{"formula": "α-cristobalite SiO2(101) with 4.9 Si-CH3 per nm²", "case": "etch step (*O)3Si(CH3) + HF(g) + H2O(g) → (*O)3SiF + CH4(g) + H2O(g) (HF replacing CH3, with H2O as the proton's relay), 1.63 nm² cell", "xc": "RPBE//r2SCAN+rVV10", "remark": "not checked against measurements", "co-adsorption energy of both molecules before reaction (negative if bound) [eV]": -0.37, "reaction energy (from the separated reactants to the separated products) [eV]": -1.64, "reaction energy (from the separated reactants to the adsorbed products, before desorption) [eV]": -1.53, "desorption energy of both gaseous products [eV]": -0.11}